When ordered Zn0.5Hg0.5TiO3 (space group R3) is calculated with MS2 (remark: doubtful: it includes the strain energy of another functional's geometry), the energy of mixing from ZnTiO3 and HgTiO3 in the R-3 structure is 16.81 meV/atom.